DFT results

monoclinic CuNb2O6 (No. 5); DFT-r2SCAN; isochoric specific heat capacity (298 K) 0.498 J g⁻¹ K⁻¹
monoclinic Y2NiMnO6 (No. 14), absolute temperature 300 K; r2SCAN+U; cubic-to-harmonic force ratio in percent at classical thermal displacements 14; percent of heat-carrying phonon scattering due to four-phonon processes 5; percentage of κ_lat carried by phonon coherences 6
rhombohedral Ba2SrTeO6 (No. 148); DFT-r2SCAN; average linear TEC at T = 100 K 6.2 ppm/K; average linear TEC at T = 200 K 8.4 ppm/K; average linear TEC at room temperature 9.5 ppm/K; average linear TEC at T = 400 K 10.1 ppm/K; average linear TEC at T = 500 K 10.5 ppm/K
monoclinic Na3Mg2UTe6 (No. 12); r2SCAN+rVV10; mean onsite force constant of the sodium atoms 26 N/m; mean onsite force constant of the magnesium atoms 42 N/m; mean onsite force constant of the uranium atoms 170 N/m; mean onsite force constant of the tellurium atoms 73 N/m
C14H20Cl2N2Na2O7S2 (C2); DFT-r2SCAN; powder SHG coefficient 0.33 pm/V; largest nonlinear optical coefficient d with fundamental and second harmonic polarised in the same direction 0.50 pm/V; Miller's ratio 0.064 pm/V
cubic Tl3TaSe4 (No. 217); r2SCAN and r2SCAN+rVV10 (remark: signs depend on the cell's orientation); r41 -0.34 pm/V
NH4BAsO4F (Cc), holes; r2SCAN with spin–orbit coupling (remark: The holes are so heavy that they may hop rather than move in bands, which the calculation assumes); Seebeck coefficient (1e+18 cm⁻³ doping, 300 K) 817 μV K⁻¹; Seebeck coefficient (1e+19 cm⁻³ doping, 300 K) 619 μV K⁻¹; Seebeck coefficient (1e+20 cm⁻³ doping, 300 K) 420 μV K⁻¹; Seebeck coefficient (1e+21 cm⁻³ doping, 300 K) 221 μV K⁻¹
hexagonal Li3P; HSE06 with spin–orbit coupling; intrinsic electrical conductivity in the a direction divided by the relaxation time at 900 K 0.0031 ×10¹⁸ per Ω m s; σcc/τ at zero doping and T = 900 K 0.0033 ×10¹⁸ per Ω m s
monoclinic Ba2ZnSbP (No. 11); DFT-r2SCAN; conduction band edge slope dE_c/dT at room temperature with fixed lattice parameters -0.15 meV/K; fixed-lattice zero-point renormalisation of the conduction band edge -33 meV; CBM renormalization at room temperature without thermal expansion -66 meV
orthorhombic Ca2BN2F (No. 62); DFT-r2SCAN; mean onsite force constant of the calcium atoms 126 N/m; mean onsite force constant of the boron atoms 603 N/m; mean onsite force constant of the nitrogen atoms 364 N/m; mean onsite force constant of the fluorine atoms 75 N/m
hexagonal Pt9Cu3B5 (No. 189); r2SCAN with spin–orbit coupling (remark: The undoped crystal's own electrons and holes change the coefficient by 10 μV/K or more up to 10²¹ per cm³ at 300 K, up to 10²¹ at 600 K and up to 10²¹ at 900 K, and the second set's often at heavier doping and lower temperature too. Those values, of which some even have their sign reversed, hang on the overlap, and on giving electrons and holes the same relaxation time. r2SCAN can close a real gap. HSE06 gives these bands no gap); thermopower of the undoped material at room temperature assuming DOS-proportional scattering -16 μV K⁻¹; thermopower of the undoped material at 600 K assuming DOS-proportional scattering -26 μV K⁻¹; thermopower of the undoped material at 900 K assuming DOS-proportional scattering -32 μV K⁻¹
tetragonal CuGa2AsS2 (No. 119); HSE06 with spin–orbit coupling; thermopower of the undoped material at 600 K assuming DOS-proportional scattering -951 μV K⁻¹; thermopower of the undoped material at 900 K assuming DOS-proportional scattering -634 μV K⁻¹
orthorhombic Ge3O4 (No. 55), absolute temperature 300 K; DFT-r2SCAN; lattice thermal conductivity 11 W/mK; monoisotopic lattice thermal conductivity 11 W/mK; phonon thermal conductivity κph in grains of size 100 nm 7.1 W/mK; lattice thermal diffusivity (D_lat) 4.3 mm²/s; CV/V 2.50 MJ/(m³ K); anharmonic phonon line width in % of frequency (heat-capacity-weighted average) 1.9
orthorhombic ZrNiGe (No. 62), electron transport; HSE06 with spin–orbit coupling; Seebeck coefficient (1e+18 cm⁻³ doping, 300 K) -17 μV K⁻¹; Seebeck coefficient (1e+19 cm⁻³ doping, 300 K) -17 μV K⁻¹; Seebeck coefficient (1e+20 cm⁻³ doping, 300 K) -15 μV K⁻¹; Seebeck coefficient (1e+21 cm⁻³ doping, 300 K) -48 μV K⁻¹
tetragonal Cs2MoBrCl5 (No. 107); r2SCAN+U+rVV10; Cs-projected mean phonon frequency 57 1/cm; Mo-projected mean phonon frequency 187 1/cm; Br-projected mean phonon frequency 110 1/cm; Cl-projected mean phonon frequency 167 1/cm
Bi4Te3S3 (R3m); r2SCAN+rVV10 and r2SCAN; highest electromechanical coupling k² in the thickness-shear mode 1.3 %; maximum effective transverse piezoelectric coefficient e31,f 0.52 C m⁻²; maximum energy harvesting figure of merit 0.3 GPa